Computed values

formula & system & theory & remark & initial-state chemical shift of the Zn 1s binding energy from its mean in the defect-free film [eV] & defect-induced initial-state shift in the Zn 1s binding energy of the same atom [eV] \\
\hline
amorphous InGaZnO4 & Zn atom (bonded to 4 O; 3.44 Å from the defect) at an O vacancy (charge +2; the missing O was bonded to 2 Ga and 1 Zn; nearest metals Ga at 2.1 Å, Zn at 2.2 Å, Ga at 2.6 Å, Zn at 3.0 Å and In at 3.2 Å) & r2SCAN meta-GGA & not checked against measurements; a learned potential made the glass; without the cell's charged background, about 0.2 eV higher per unit of positive charge; with the core hole its sign may differ & 0.13 & 0.10 \\